Calculations on Br substituting for S (next to 1 Pt and 2 Sn) in a sheet of SnPt2S6 (1 in 18) with GGA-PBEsol yield an electron affinity of 4.8 eV.